DFT (PBEsol) run on CuAlF6 (R-3, #148) (remark: doubtful: two programs disagree under PBEsol) finished: hole mass (harmonic mean over directions) = 4.500 m_e
DFT (PBEsol) run on Al5AsSb4 (I-4m2, #119) finished: hole mass (harmonic mean over directions) = 0.182 m_e, shear modulus (Hill average) = 30.28 GPa, Young's modulus (Hill average) = 77.12 GPa, elastic constant C11 = 103.1 GPa, elastic constant C12 = 24.89 GPa
DFT (r2SCAN) run on InGaScAsS3 (Cm) (remark: doubtful) finished: hole mass (harmonic mean over directions) = 0.517 m_e
rMGGAC run on PbMgC2O6 (R-3, #148) (remark: doubtful) finished: hole mass (harmonic mean over directions) = 2.550 m_e
HLE16 run on Cs2K2OI2 (I4/mmm, #139) (remark: doubtful) finished: hole mass (harmonic mean over directions) = 3.112 m_e
DFT (PBEsol) run on Al2In2AsSb3 (C2, #5) finished: hole mass (harmonic mean over directions) = 0.080 m_e, shear modulus (Hill average) = 26.37 GPa, Young's modulus (Hill average) = 67.57 GPa, highest zone-centre vibration of the computed cell = 326.3 cm⁻¹, energy of mixing from In4AsSb3 and Al4AsSb3 in the I-42m structure = 0.406 meV/atom, Poisson's ratio (Hill average) = 0.281
DFT (r2SCAN) run on Li2CaCd2Te4 (C2/m) finished: hole mass (harmonic mean over directions) = 0.465 m_e
N12 run on MgCdZn2O4 (R3m) finished: hole mass (harmonic mean over directions) = 0.755 m_e
DFT (r2SCAN) run on AuAlSiSe4 (I-4) finished: hole mass (harmonic mean over directions) = 0.995 m_e
r2SCAN+rVV10 run on BeAg2GeSe4 (I-42m, #121) (remark: doubtful: the gap is so narrow that the bands may be inverted) finished: hole mass (harmonic mean over directions) = 0.161 m_e
r2SCAN+D3(BJ) run on Cd2Zn2SSe3 (P3m1, #156) finished: hole mass (harmonic mean over directions) = 0.369 m_e
DFT (PBEsol) run on SrPbTi2O6 (Pmm2, #25) (remark: doubtful) finished: hole mass (harmonic mean over directions) = 0.963 m_e
DFT (r2SCAN) run on SrSbAs2 (C2/m, #12) (remark: doubtful: the gap is so narrow that the bands may be inverted) finished: hole mass (harmonic mean over directions) = 0.415 m_e
LAK run on Mg5STe4 (I-4m2, #119) finished: hole mass (harmonic mean over directions) = 0.558 m_e
DFT (LDA) run on SrZn2P2 (P-3m1) finished: hole mass (harmonic mean over directions) = 0.209 m_e
DFT (r2SCAN) run on Hf2ZrTe3H6 (Cm, #8) finished: hole mass (harmonic mean over directions) = 0.270 m_e, shear modulus (Hill average) = 61.71 GPa, Young's modulus (Hill average) = 151.6 GPa, Poisson's ratio (Hill average) = 0.228, longitudinal speed of sound in a polycrystal = 4.597 km/s
SCAN+rVV10 run on SrBO3 (P1) (remark: doubtful) finished: hole mass (harmonic mean over directions) = 3.119 m_e
DFT (r2SCAN) run on Ba6Se3Te2S (C2/m) finished: hole mass (harmonic mean over directions) = 0.516 m_e, highest zone-centre vibration of the computed cell = 180.3 cm⁻¹, energy of mixing from Ba2SeTe and Ba2SeS in the P4/mmm structure = 1.432 meV/atom
DFT (PBEsol) run on rubidium tantalate (R-3, #148) finished: hole mass (harmonic mean over directions) = 1.667 m_e, shear modulus (Hill average) = 33.78 GPa, Young's modulus (Hill average) = 88.01 GPa, elastic constant C11 = 191.3 GPa, elastic constant C12 = 98.34 GPa
MS1 run on BaCaBO3F (P-6, #174) (remark: doubtful) finished: hole mass (harmonic mean over directions) = 1.747 m_e
DFT (r2SCAN) run on Sr4Sb3AsH4 (Cm) finished: hole mass (harmonic mean over directions) = 0.264 m_e, highest zone-centre vibration of the computed cell = 1975 cm⁻¹, energy of mixing from SrAsH and SrSbH in the P21/m structure = 10.35 meV/atom
r2SCAN+rVV10 run on NaLiLaScTe4 (P2/m, #10) finished: hole mass (harmonic mean over directions) = 0.407 m_e
DFT (r2SCAN) run on Ac2Lu2TeS5 (Amm2, #38) finished: hole mass (harmonic mean over directions) = 0.632 m_e, energy of mixing from AcLuS3 and AcLuTe3 in the Cmcm structure = 60.82 meV/atom
r2SCAN+rVV10 run on Ca4SnN4 (P-1) (remark: doubtful) finished: hole mass (harmonic mean over directions) = 2.954 m_e